Formula	Method	Remark	Ir-C separation at the saddle point for the dissociating bond [Å]	r(C···O) of the newly forming bond in the transition structure [Å]	TS imaginary mode frequency with a frozen slab (absolute value) [cm⁻¹]	net atomic Bader charges summed over the adsorbate in the transition state [e]	Zero-point energy correction to the forward activation energy [eV]
reaction Ir(MeCp)* + O* → Ir* + cyclo[C(CH3)CH(O)CHCHCH]* on Ir(100)	rev-vdW-DF2	the saddle is only one stage's, and another may be higher; DFT didn't follow the whole path	2.17	2.05	385	-0.68	-0.09